Computed values

Crystal & Symmetry & Method & Density of states within about 0.4 eV of the Fermi level [states/eV per atom] & Spin polarisation near the Fermi level [%] & Largest spin moment on one atom [μB] \\
\hline
orthorhombic MnFe$_{2}$Pd$_{4}$Ni$_{5}$ & Pmm2 & PBEsol & 0.830 & -41.64 & 3.436 \\